r2SCAN+rVV10 run on glassy Zn₂SiO₄, reaction Zn-O + HCl → Zn-Cl + H-O of one molecule with one Zn-O bond, for one 2.04 Å bond chosen for a low-energy transition state, attacked Zn bonded to 5 O, leaving O bonded to 1 Si and 2 Zn at 104° and 125° to that bond (remark: this method missed its lab check on reaction energies; a learned potential made the glass; other bonds change too; the search is unsure in glasses with a metal; the molecule falls apart with no barrier; includes a settling of the glass itself) finished: reaction energy (from the free gas and the empty glass, negative if favourable) = -1.76 eV
RPBE//r2SCAN+rVV10 run on Ta(110) with 0.8×10¹⁴ cm⁻² F adsorbed on the terrace, etch step *TaOF + *F → TaOF2(g) (the Ta is an adatom, and takes F from the terrace), cell area 1.23 nm² (remark: not checked against measurements; its electronic state is in doubt; the open-shell product is less sure) finished: reaction energy (to the separated products) = 3.34 eV
HSE06-D3(BJ)//r2SCAN+rVV10 with a ωB97M-V cluster correction run on α-cristobalite SiO₂(101) surface with a coverage of 4.9 F/nm², etch step (*O)SiF3 + HF(g) + NH3(g) → *OH + NH3(g) + SiF4(g) (HF breaking the last Si-O back bond, with NH3 as the proton's relay; once the site has reacted with 2 HF), in-plane cell area of 1.63 nm² (remark: not checked against measurements) finished: reaction energy (from the separated reactants to the separated products) = -0.18 eV, reaction energy (from the separated reactants to the adsorbed products, before desorption) = -1.17 eV, desorption energy of both gaseous products = 1.00 eV
rev-vdW-DF2 run on the reaction NiCpN* → Ni(Cp)* + N* on Al-terminated Ni2Al3(10-11) (remark: this method puts whole depositions too far uphill) finished: reaction energy (each species adsorbed separately) = -1.73 eV
r2SCAN+rVV10 run on bare (111)-oriented Cu₂O substrate, etch step HCl(g) → Cl (on 1 Cu) + H (on 1 O), with the surface's Cu-Cu formed, and Cu-Cu parted (HCl splitting its H-Cl bond, starting over Cu and O), in-plane cell area of 1.24 nm² (remark: not checked against measurements; the surface is metastable, as it has a lower form) finished: reaction energy (from the separated reactants to the product) = -1.85 eV
r2SCAN+rVV10//rev-vdW-DF2 run on reaction Ir(Cp)* → Ir(cyclo[CCHCHCHCH])* + H* on Ir(100) (remark: this method puts whole depositions too far uphill; an adsorbate's ring lies on the surface, and has nearly left its metal) finished: reaction energy (each species adsorbed separately) = 0.06 eV
RPBE//rev-vdW-DF2 run on reaction Hf(NH3)CpCl3* → Hf(NH2)CpCl3* + H* on Hf/N-terminated HfN(100) (remark: this method puts whole depositions too far uphill; an adsorbate's ring lies on the surface, and has nearly left its metal) finished: reaction energy (each species adsorbed separately) = -1.16 eV
RPBE//rev-vdW-DF2 run on the reaction dmap* + HCOOH* → Hdmap* + HCOO* on Cu(111), Hdmap: 1-dimethylamino-2-propanol, dmap: 1-dimethylamino-2-propoxide (remark: not checked against measurements) finished: reaction energy (each species adsorbed separately) = -0.28 eV
r2SCAN+rVV10 run on F-terminated Ge(100)-(2×1), one F per dimer atom, etch step (*Ge)2(*GeF)GeF + Cl(g) → (*Ge)2GeClF + *GeF• (Cl• breaking the Ge-Ge dimer bond), cell area 1.28 nm² (remark: not checked against measurements; without the halogen atom's spin-orbit coupling) finished: reaction energy (from the separated reactants to the product) = -2.55 eV
RPBE//r2SCAN+rVV10 run on (111) surface of silicon with one F atop every top-layer Si atom, etch step (*Si)SiF3 + Cl(g) → *Si• + SiClF3(g) (Cl• breaking the last Si-Si back bond; once the site has reacted with 2 F2), cell area 1.15 nm² (remark: not checked against measurements; an adsorbed atom starts beneath the surface; its electronic state is in doubt; without the halogen atom's spin-orbit coupling) finished: reaction energy (from the separated reactants to the adsorbed products, before desorption) = -3.25 eV
RPBE//r2SCAN+rVV10 run on hydroxylated monoclinic HfO2(-111), with 2.3 terminal OH, 2.3 bridging OH and 2.3 H2O per nm², reaction O-H* + GaMe3 → O-GaMe2* + CH4 (first ligand exchange), 1.31 nm² cell (remark: not checked against measurements) finished: reaction energy (from the separated reactants to the separated products) = -1.32 eV, reaction energy (from the separated reactants to the separated products, at the best site found) = -1.37 eV, reaction energy (from the separated reactants to the adsorbed products, before desorption) = -1.16 eV, desorption energy of the gaseous product = -0.16 eV
rev-vdW-DF2 on r2SCAN+rVV10 geometries run on amorphous SiBCN with 8 at.% H (Si₂₈B₂₄N₅₄C₈H₁₀ model), reaction Si-C + CH3OH → Si-OCH3 + H-C of one molecule with one Si-C bond, attack at the Si of one SiN2C2 unit, 1.81 Å bond taken as typical, leaving C attached to 2 B and 2 Si at 81°, 104° and 132° to this bond (remark: the same calculation in r2SCAN+rVV10 missed its lab check on reaction energies; the glass is a bond-switching model; other bonds change too; this glass's gap and easiest reactions may be those of defects; the attacked bond doesn't fully break) finished: reaction energy (from the free gas and the empty glass, negative if favourable) = 1.96 eV
r2SCAN+rVV10//rev-vdW-DF2 run on dissociation of adsorbed CH into C and H adatoms on Rh(211) with 5.6 preadsorbed C atoms per nm², A = 1.07 nm² (remark: not checked against measurements; the layer rearranges into a lower form than its reference; the layer has a lower arrangement that the search missed; the slab's lower magnetic state isn't used) finished: reaction energy (each species adsorbed separately) = 0.28 eV
r2SCAN+rVV10 run on amorphous Si3N4 with 4.3 F and 4.3 NH per nm², etch step (*N)3SiF + CH3F(g) → (*N)2SiF2 + *N(CH3) (CH3F breaking the Si-N back bond), at the Si that starts bonded to F at 1.58, N at 1.73, N at 1.77 and N at 1.80 Å, whose 1.80 Å bond breaks, 1.16 nm² cell (remark: not checked against measurements; its edge-sharing tetrahedra may be unusually reactive; one patch of a glass that a learned potential made; one site of one small amorphous model; the surface is metastable, as it has a lower form) finished: reaction energy (from the separated reactants to the product) = -1.21 eV
HSE06-D3(BJ)//r2SCAN+rVV10 run on otherwise clean InP(110) surface, reaction CH3* + H* → CH4(g) (recombinative desorption) at two top atoms that face each other across a trough (In-CH3 and P-H), surface supercell of 1.47 nm² (remark: not checked against measurements) finished: reaction energy (to the separated products) = -0.43 eV, reaction energy (to the adsorbed products, before desorption) = -0.68 eV, desorption energy of the gaseous product = 0.24 eV
r2SCAN+rVV10//rev-vdW-DF2 run on the reaction AlH(CH3)2* → Al(CH3)2* + H* on Al/Co-terminated CoAl(110) precovered with 6.6 CO per nm², 0.91 nm² cell (remark: this method puts whole depositions too far uphill; the slab's lower magnetic state isn't used) finished: reaction energy (each species adsorbed separately) = -0.29 eV
RPBE//rev-vdW-DF2 run on elementary step RuH₂* → RuH* + H* at the Al/Ru-terminated (110) surface of RuAl (remark: this method puts whole depositions too far uphill) finished: reaction energy (each species adsorbed separately) = -0.28 eV
RPBE//rev-vdW-DF2 run on reaction Sc(Me-amd)3* → Sc(CH3NC(CH3)NCH2)(Me-amd)2* + H* on Sc/Si-terminated ScSi(010) (axes c < a < b), Me-amd: N,N'-dimethylacetamidinate (remark: this method puts whole depositions too far uphill) finished: reaction energy (each species adsorbed separately) = 0.03 eV
rev-vdW-DF2 run on reaction SiBr₃CH₃* → SiBr₃* + CH₃* on Si/Ti-terminated C54-TiSi₂(131) (axes a < b < c) (remark: not checked against measurements) finished: reaction energy (each species adsorbed separately) = -1.19 eV
HSE06-D3(BJ)//r2SCAN+rVV10 with a ωB97M-V cluster correction run on Si0.5Ge0.5(100)-(2×1), with one H on each dimer atom, etch step (*Ge)GeH3 → *GeH + GeH2(g) (GeH2 leaving; once the site has reacted with 2 H2), 1.22 nm² cell (remark: r2SCAN+rVV10 missed its lab check on desorption; may include the relief of strain in an etched pit; one random arrangement of the alloy) finished: reaction energy (to the separated products) = 2.03 eV
rev-vdW-DF2 run on reaction cyclo[CCCHCHCH]* → CCHCHCHC* on Al-terminated D023-ZrAl3(110) (remark: not checked against measurements) finished: reaction energy (each species adsorbed separately) = 0.64 eV
r2SCAN+rVV10//rev-vdW-DF2 run on decomposition of surface-bound SiClF to surface-bound SiF and Cl on Si-terminated ZrSi₂(021) (c < a < b) (remark: not checked against measurements) finished: reaction energy (each species adsorbed separately) = -0.76 eV
optB88-vdW//rev-vdW-DF2 run on SiHF₂* → SiHF* + F* on the Si-terminated Mo₅Si₃(110) surface (remark: not checked against measurements) finished: reaction energy (each species adsorbed separately) = 0.64 eV
optB88-vdW//rev-vdW-DF2 run on the reaction HCOOH* → CHOH* + O* on Mo(321) precovered with 6.3 Br per nm², 1.11 nm² cell (remark: not checked against measurements) finished: reaction energy (each species adsorbed separately) = -1.24 eV